Calculated properties

- Ta3N5 (tantalum(V) nitride) [Cmcm, No. 63], (001) face, 5.1 Å thick film: LDA (remark: doubtful: it includes the strain energy of another functional's geometry) surface energy 2.39 J/m²
- AlGaO3 [R3c, No. 161], (11-20) face, 9.8 Å thick film: PET-OMAD-S (machine-learned potential) surface energy 1.74 J/m²